Crystal  Space group  Functional  Remark  Energy relative to the composition-weighted average of Hf$_2$CrIn and Hf$_2$NbIn in their P4/mmm forms [meV/atom]
orthorhombic intermetallic Hf$_6$NbCr$_2$In$_3$  Cmmm, no. 65  vdW-DF-C09  doubtful: it includes the strain energy of another functional's geometry  17.56